In3GaP2As2 (space group Cm), +1.6% biaxial strain in the (010) plane by MACE-MPA-0 (machine-learned potential) → volume 27 Å³ per atom
orthorhombic In<sub>2</sub>GaAl<sub>4</sub>N<sub>7</sub> (space group Imm2) by DFT (PBE) → volume 12 Å³ per atom